Simulation summary

## Sc6Ge2SiSe3 (C2/m)
r2SCAN results
real part of the dielectric function at 633 nm: 3.5
absorptive part ε2 of the complex permittivity for 633 nm light: 14

## Sn2AgLiBr6 (R3)
r2SCAN+rVV10 results
in-plane (ab) electron effective mass: 1.2 m₀
electron effective mass along c: 1.1 m₀

## MnNaF4 (P21/c)
r2SCAN+U results
average net Bader charge per Na atom: 0.91 e
average net Bader charge per Mn atom: 2.05 e
average net Bader charge per F atom: -0.74 e

## CoAs2Te2O10 (P-1)
r2SCAN+U results
average net Bader charge per Co atom: 1.48 e
average net Bader charge per As atom: 2.86 e
average net Bader charge per Te atom: 2.50 e
average net Bader charge per O atom: -1.22 e

## Ga12CuY4 (Im-3m)
r2SCAN results
imaginary part of the interband dielectric function at 3 eV: 14
imaginary part of the interband dielectric function at 5 eV: 7.0

## Zr2Rh3Si (R-3m)
r2SCAN results
minimum Rh–Si interatomic distance: 2.48 Å
minimum Zr–Rh interatomic distance: 2.86 Å

## SnZrLi2Se4 (P2/m)
r2SCAN results
Zr 4d orbital occupancy per atom: 2.6
Sn 5s orbital occupancy per atom: 1.8
DOS-weighted average of E − EF over occupied Sn 5s states: -5.88 eV
Sn 5p orbital occupancy per atom: 1.7
Se 4p orbital occupancy per atom: 4.8
DOS-weighted average of E − EF over occupied Se 4p states: -3.42 eV

## CdSbAsO6 (P-31c)
r2SCAN results
As 4s orbital occupancy per atom: 0.7
mean energy of the filled arsenic 4s states measured from the valence band edge: -9.22 eV
As 4p orbital occupancy per atom: 1.1
mean energy of the filled arsenic 4p states measured from the valence band edge: -4.99 eV
O 2p orbital occupancy per atom: 5.0
mean energy of the filled oxygen 2p states measured from the valence band edge: -2.28 eV